{"formula": "Al", "sg": "Fm-3m, No. 225", "case": "substitutional-interstitial Ru-O pair (Ru on the Al site), 108 atoms in the defect-free supercell", "xc": "RPBE on rescaled r²SCAN geometries", "remark": "not checked against measurements; may not be converged with the k-mesh", "binding energy Eb in the most energetically favorable arrangement identified (positive values indicate attraction) [eV]": 0.033}
{"formula": "CH3* dissociating into CH2* and H* on Ni/Si-terminated NiSi (111) precovered with 5.2 CH3 per square nanometre", "case": "1.16 nm² surface supercell", "xc": "RPBE//rev-vdW-DF2", "remark": "not checked against measurements; the layer rearranges into a higher form than its reference, and a lower one may exist", "reaction energy at infinite separation of the adsorbed species [eV]": 0.45}
{"formula": "H2 adsorbed on Mo(321) with an I precoverage of 6.3 nm⁻²", "case": "1.11 nm² surface supercell", "xc": "rev-vdW-DF2", "remark": "an adsorbed state may be short-lived", "H–H bond length in the adsorbate [angstrom]": 0.75}
{"formula": "W", "sg": "Im-3m, No. 229", "case": "ordered alloy formed by replacing 1 out of every 16 W atoms with Mg, neutral W15Mg supercell, space group Pm-3m, uniaxial tension along [100], transverse stresses relaxed", "xc": "RPBE", "remark": "not checked against measurements; earlier instabilities weren't tested", "ideal tensile strength (ITS, first local maximum in true stress) [GPa]": 23.7, "ε_eng at peak tensile stress [%]": 15, "solute-induced relative change in the host's ideal strength in tension [%]": -13.6}
{"formula": "hydroxylated (101) face of α-cristobalite SiO2 with 4.9 OH nm⁻² present as single silanols", "case": "band of the twist of CH2 bonded to C and Mo (mixed with the rock of CH3 bonded to C; one mode per cell) at the reacting site after the step O-MoCl4* + AlEt3 → O-MoEtCl3* + AlEt2Cl (earlier: MoCl5 binds at O-H and loses Cl as HCl), 1.6 nm² supercell", "xc": "r²SCAN+rVV10", "remark": "the product may have lower forms", "relative contribution of the named vibration to the band [%]": 56}
{"formula": "zinc blende SiGe", "case": "Pd-on-Si substitution, atomically ordered alloy, defect with charge q = -2", "xc": "DFT (r2SCAN)", "remark": "such values missed their lab check; the ground state's spin is unsure; one k-point can split like atoms by about 0.3 eV; the frozen core may make Si's shifts 10 to 20% too large", "mean Si 2p BE shift vs. defect-free bulk in the initial-state approximation (2 atoms 3.8 Å from the defect centre, lower-valued of 2 groups at this distance) [eV]": -0.59, "Si 2p BE(defective) − BE(pristine), initial state only, 2-atom mean for the higher-valued of 2 kinds of site at 3.8 Å from the defect centre [eV]": -0.48, "mean Si 2p BE shift vs. defect-free bulk in the initial-state approximation (2 atoms 3.9 Å from the defect centre, lower-valued of 2 groups at this distance) [eV]": -0.59, "Si 2p BE(defective) − BE(pristine), initial state only, 2-atom mean for the higher-valued of 2 kinds of site at 3.9 Å from the defect centre [eV]": -0.48, "initial-state chemical shift of the Si 2p binding energy with respect to the defect-free host, averaged over 2 atoms located 4.0 Å from the center of the defect [eV]": -0.67, "initial-state chemical shift of the Si 2p binding energy with respect to the defect-free host, averaged over 2 atoms located 4.1 Å from the center of the defect [eV]": -0.67}
{"formula": "In-Ga-Zn oxide (amorphous, 4:2:3 metal atomic ratio)", "case": "O atom (bonded to 1 In and 2 Ga; 3.02 Å from the defect) at an O vacancy (charge +2; the missing O was bonded to 1 In, 1 Ga and 1 Zn; nearest metals In at 2.3 Å, Zn at 2.7 Å, Zn at 2.7 Å, Ga at 3.2 Å and Ga at 3.4 Å)", "xc": "HSE06 on r²SCAN geometries", "remark": "such values missed their lab check; a learned potential made the glass; includes a lasting rearrangement of the glass", "¹⁷O quadrupole coupling C_Q (eQV_zz/h) [MHz]": 5.03}
{"formula": "amorphous Si44O66 cell representing SiOₓ at x = 1.5", "case": "reaction Si-O + HCl → Si-Cl + H-O of one molecule with one Si-O bond, at one 1.66 Å bond picked for a low transition state, with the attacked Si bonded to 2 O and 2 Si, and the leaving O to 2 Si at an angle of 145° to the bond, at the transition state", "xc": "r²SCAN+rVV10", "remark": "the glass is a bond-switching model", "Si–O distance (attacked atom to leaving atom) [angstrom]": 2.13, "distance between the attacked Si and the Cl of the molecule [angstrom]": 2.29, "distance of the transferred hydrogen atom from the molecule's chlorine atom [angstrom]": 2.15, "distance of the transferred hydrogen atom from the leaving oxygen atom [angstrom]": 0.98}